Calculated properties

Q: What does HSE06 give for La3LuO6 (space group P3m1, #156) (P = 5 GPa)?
A: The theoretical band-gap energy is 5.42 eV.